PtMo₃Nb₂Ta₂ (Pmmm) by PBEsol -> B0 244 GPa
ZnTi₄C₂P (P6̄m2) by MACE-MPA-0 (machine-learned potential) -> B0 163 GPa
Cu2HfSe3 (C2/m) by PET-OMat-S (machine-learned potential) -> B0 47 GPa
V₅TiC₄N₂ (C2) by PET-OMAD-S (machine-learned potential) -> B0 274 GPa
AuPdZr₂ (P4/mmm) by PBEsol -> B0 142 GPa
AlGa₂BN₄ (P4̄2m) by PBEsol -> B0 226 GPa
AlPtV (F4̄3m) by PET-MAD-S 1.6 (machine-learned potential) -> B0 153 GPa
Ga₂ZnSc (R3̄m) by PBEsol -> B0 82 GPa
InMnAgTe₃ (P1) by PBEsol -> B0 43 GPa
Pb₂Pt₂Al₄CaSr (Amm2) by PBEsol -> B0 73 GPa
Na2SnZrSe4 (P2/m) by PET-OMAD-S (machine-learned potential) -> B0 38 GPa
NaBiF4 (I41/amd) by HSE12s -> B0 65 GPa
Rh₂Hf₂AsP (P4̄m2) by SevenNet-0 (machine-learned potential) -> B0 155 GPa
Ti4W3Al (Pmmm) by MACE-MPA-0 (machine-learned potential) -> B0 149 GPa
AlPOSe₃ (P1) by PBEsol -> B0 23 GPa
GaInB₂As₃Sb (Cm) by PBEsol -> B0 81 GPa
BeNaP (P6̄m2) by PBEsol -> B0 53 GPa
Cd₅CoLa (P4/mmm) by PBEsol -> B0 63 GPa
CdZn₃Mg₂Se₄Te₂ (P1) by PET-OMAD-S (machine-learned potential) -> B0 50 GPa
magnesium zirconate (R3c) by PET-OMAD-S (machine-learned potential) -> B0 154 GPa
ordered Ta₀.₅Nb₀.₅Al₂ (F4̄3m) by PET-MAD-S 1.6 (machine-learned potential) -> B0 152 GPa
PdCuAs (F4̄3m) by SOGGA -> B0 141 GPa
GaCuMg (P6̄2m) by PBEsol -> B0 81 GPa
strontium zinc oxide (Cmcm) by rigid-ion Morse (force field) (remark: doubtful: the cell is unstable against strain in DFT) -> B0 97 GPa